Calculated properties

Formula & Space group & Case & Theory & Remark & Computed band gap [eV] & experimental value \\
\hline
rhombohedral NaTe & R3m, rhombohedral & - & TASK & - & 1.0 & - \\
LaPtI & P-3m1 & - & rev-vdW-DF2 & - & 1.0 & - \\
hexagonal Cd$_{3}$Ag$_{3}$Al$_{2}$ & P$\bar{6}$2m, hexagonal & - & optB88-vdW & - & 0.0 & - \\
rhombohedral Pb$_{4}$GeS$_{4}$Se & R3m, rhombohedral & - & DD-RSH-CAM+SOC & - & 0.4 & - \\
monoclinic Cd$_{6}$S$_{2}$Te$_{3}$Se & Cm, monoclinic & - & PBEsol & doubtful: the gap is so narrow that the bands may be crossed or inverted & 0.1 & - \\
tetragonal BaMgZrSe$_{4}$ & P4/nbm, tetragonal & under biaxial strain of +2.4% in the (001) plane, other dimensions fixed & LDA & - & 2.4 & - \\
rhombohedral B$_{4}$PBiSb$_{2}$ & R3m, rhombohedral & - & HSE06 & - & 0.8 & - \\
trigonal Hg$_{2}$Zn$_{4}$SeTe$_{5}$ & P3m1, trigonal & - & B3PW91 & - & 1.0 & - \\
monoclinic Zn$_{2}$Si$_{2}$P$_{3}$As & C2, monoclinic & - & HSE06 & - & 1.9 & - \\
Hg2Be3S5 & R3m & - & evGW0@r²SCAN & - & 2.0 & - \\
orthorhombic RhPt$_{2}$Cu & Pmmm, orthorhombic & fixed CoPt$_{2}$Cu cell & HSE06 & - & 0.0 & - \\
monoclinic Cu$_{3}$Au$_{2}$Sn & C2/m, monoclinic & under biaxial strain of -3% in the (010) plane & r²SCAN+SOC & - & 0.0 & - \\
cubic mercuric telluride & F$\bar{4}$3m, cubic & at 2 GPa & TM & - & 0.0 & HgTe (zincblende, F-43m) at ambient pressure: band gap 0.0 eV (298 K, zero-gap, direct) \\
tetragonal GeS$_{2}$ (germanium(IV) sulfide) & I$\bar{4}$2d, tetragonal & under biaxial strain of -1.2% in the (110) plane & mBJ & - & 3.7 & unstrained GeS2 (phase not stated): band gap 3.4 eV \\
MgCuAl & I4mm & - & HSE12s & - & 0.0 & - \\
NaLi2Ce3S6 & C2/m & - & HSE06 & - & 2.7 & - \\